Simulation summary

crystal	system	method	remark	mean energy of the Se p level in the conduction band relative to the VBM [eV]	bottom of the Se p level in the conduction band (above the valence band edge) [eV]	Se p level top in the CB, measured from the VBM [eV]	filling of the Se p level in the conduction band [%]	share on Se of the Se p level in the conduction band [%]
Se-doped 4H-SiC (P6₃mc, 1.3×10²¹ cm⁻³, 2.78% of Si sites substituted)	dopants: neutral and periodic, site: quasi-cubic, neighbors: 4 C, lattice: undoped r2SCAN, site symmetry: 3m, SOC: off	LAK on r²SCAN geometries	not checked against measurements; another form is close in energy, and other methods may prefer it	3.52	3.12	3.92	0.0	29